First-principles data

Zr4BN3 (space group Pm-3m, #221)
functional: anisotropic Eliashberg theory in r²SCAN
superconducting transition temperature from anisotropic Eliashberg theory with the r2SCAN functional: 6.0 K

Nb3Rh (space group Pm-3n)
functional: r²SCAN
r2SCAN London penetration depth λL in the clean limit, including any SOC correction: 61 nm
ξ0 (clean limit, r2SCAN + any SOC correction): 1000 nm
λep⟨(ħω)²⟩ in r²SCAN, including any correction for spin–orbit coupling: 148 meV²
ω_log: 17.7 meV

PtHf3N (space group Cmcm, #63), (130) facet
functional: r²SCAN
surface energy σ: 1.9 J/m2

Mn2Ge3O8 (space group P4332, #212)
functional: r²SCAN+U
shear modulus G: 49 GPa
Young modulus: 132 GPa

Y6Ag2In (space group Immm)
functional: linear response in PBEsol
electron-phonon mass enhancement parameter λ: 0.47

icosahedral boron arsenide (B6As), temperature: 300, mass of: As, mass: 31.0
functional: Boltzmann equation in the hybrid HSE06, with As's mass set to 31
relative coherence contribution to the lattice thermal conductivity at 300 K (BTE, HSE06, mass of one element modified): 0.00 %
HSE06-BTE ratio of four-phonon to total scattering for heat-conducting modes at T = 300 K, with the mass of one atomic species altered: 1.0 %
median mean free path for heat conduction at 300 K from the phonon Boltzmann equation with HSE06 and a modified mass for one element: 586.2 nm
lattice thermal conductivity along the a axis at 300 K from the Boltzmann transport equation using HSE06, with the mass of one element altered: 195.04 W/(m K)
b-axis lattice thermal conductivity κ_lat at 300 K with mass substitution on one element (HSE06, phonon BTE): 195.04 W/(m K)
c-axis lattice thermal conductivity κl at T = 300 K from Boltzmann transport with the HSE06 hybrid functional and a modified mass for one element: 177.69 W/(m K)

ZnMg2Te3 (space group Cc, #9)
functional: Boltzmann equation in the hybrid HSE06
max/min LTC anisotropy at 300 K (DFT-HSE06 + BTE): 1.13
phonon thermal conductivity κph in the direction where it is lowest, from the Boltzmann equation with HSE06 at 300 K: 10.09 W/(m K)
mean frequency-normalised phonon linewidth at 300 K from HSE06 Boltzmann transport: 0.93 %
direction-averaged lattice thermal conductivity κ_lat at 300 K from the HSE06 phonon BTE: 10.62 W/(m K)
HSE06 mean lattice thermal conductivity κ_lat at 300 K including boundary scattering in 20 nm grains: 1.98 W/(m K)

spinel cadmium aluminate
functional: PBEsol, with HSE06's band energies
acoustic phonon contribution to electron resistivity (to the nearest 5%): 0.00 %
electron transport relaxation time τe: 57 fs
electron mobility μe along the most favorable axis, from full electron–phonon matrix elements: 280 cm² V⁻¹ s⁻¹
magnitude of the thermoelectric power α for electron doping of 10¹⁸ cm⁻³ within that model: 310 μV K⁻¹
conduction-band density-of-states mass from the HSE06 band structure: 0.34 m₀
product of the electron mobility and the 3/2 power of the relative DOS effective mass: 57 cm² V⁻¹ s⁻¹

Hf2CuGe2 (space group P4/mbm), (110) surface
functional: r²SCAN
E_vac − EF: 4.0 eV

VFeMg14O16 (space group Pmmm, #47)
functional: Boltzmann equation in r²SCAN+U
mean phonon Γ/ω at 300 K (r2SCAN+U BTE): 1.57 %

Sc3Sb2As (space group Immm, #71)
functional: Meep, on r²SCAN
extinction ratio of the wire-grid polariser at a wavelength of 365 nm: 29.7 dB
transmittance of the wire-grid polariser at a wavelength of 365 nm: 65 %

HgZn2S3 (space group Cc)
functional: DD-RSH-CAM with spin-orbit coupling
calculated band gap Eg: 2.6 eV

SmCsO2 (space group P63/mmc, #194)
functional: r²SCAN
density ρ: 6.68 g/cm^3
E_hull (compound itself excluded from the hull): -59 meV/atom

SrAu2Sb2 (space group P21/m), (11-1) surface
functional: r²SCAN+rVV10
surface energy σ: 0.6 J/m2

Y2CS (space group R-3m, #166)
functional: r²SCAN+rVV10
atomic volume: 19 Å3/atom

Tc3Ti2 (space group I4/mmm, #139)
functional: G0W0@r²SCAN
inelastic lifetime τ of 2 eV electrons in the G0W0 approximation: 12.23 fs
G0W0 electron inelastic mean free path at 2 eV: 3.0 nm
G0W0 electron inelastic mean free path at 5 eV: 1.1 nm
G0W0 hole lifetime at 2 eV: 8.9 fs
hot-hole inelastic mean free path λh at 2 eV from one-shot GW: 2.5 nm